First-principles data

| Crystal | Space group | Theory | Remark | Alloy formation enthalpy from the I4/mmm parent compounds SrRu₂Ge₂ and SrNi₂Ge₂ [meV per atom] |
|---|---|---|---|---|
| RuNiSrGe₂ | #22 | DFT (r2SCAN) | doubtful: the cell and its end members may not have kept one structure | -6.063 |